Simulation summary

Crystal; Space group; Case; Method; Remark; Net spin on the atom (in its Voronoi cell) [electrons]
monoclinic hafnia; P2₁/c; Rh replacing Hf, charge -2, spin 1/2, about C1 symmetry, nucleus: Rh with 5 O at 2.02 to 2.20 Å, part of the defect and with the most spin; PBEsol on HSE06 geometries; -; 0.749
4H-silicon carbide; P6₃mc; Mo interstitial defect, 4H polytype, charge +3, spin 3/2, about C3v symmetry, nucleus: Si with 4 C at 1.76 to 2.06 Å and 1 Mo at 2.27 Å, 2.27 Å from the atom with the most spin, mean of 3 alike; DD-PBE0 on HSE06 geometries; the ground state is unsure; 0.058